DFT results

bare m-HfO$_{2}$($\bar{1}$11) surface, surface O atom (bonded to 2 Hf, and to Ga of the adsorbate; level with the adsorbate-free surface's top heavy atom) beside intact adsorbed GaMe3, adsorption density 0.76 nm⁻²
functional: r2SCAN on r2SCAN+rVV10 geometries
Bader charge on O in the ground state: -1.28 e
QTAIM charge of O in the presence of the core hole, including the hole's charge: -0.78 e

gaseous NbI5, name: niobium pentaiodide
functional: binary-encounter-Bethe (BEB) theory on Hartree-Fock orbitals with an ωB97M-V threshold
remark: not checked against measurements; its ionization threshold is unsure; Hartree-Fock's electronic state may differ from DFT's
total electron-impact ionization cross section at 70 eV: 29.2 Å²
total electron-impact ionization cross section at 100 eV: 26.7 Å²
total electron-impact ionization cross section at 200 eV: 19.5 Å²
total electron-impact ionization cross section at 500 eV: 10.7 Å²
total electron-impact ionization cross section at 1000 eV: 6.33 Å²

TaSi2 in P6422, (10-10) surface, outer planes as cut: Si/Ta2/Si/Si2 at depths of 0.0/0.8/1.5/2.2 Å
functional: optB88-vdW//rev-vdW-DF2
remark: not checked against measurements
γ$_{surf}$ (at mid-range chemical potentials): 2.56 J m⁻²

near-interface regular Si-Si bond in SiO$_{2}$ on Si(001), 0.2 Å into the amorphous SiO2 from interface 2, total charge 0, reaction: Si-Si + H2O → Si-OH + H-Si
functional: RPBE
remark: one path at one site in one model; the bonds that change differ from those named; an end point may not be fully relaxed; not checked against measurements
relative energy of the initial state (zero: separated neutral site and H$_{2}$O gas molecule): 0.40 eV
transition-state energy relative to the isolated neutral site and gas-phase H$_{2}$O: 2.76 eV
energy change from the isolated neutral site and gaseous H$_{2}$O to the final state: 1.08 eV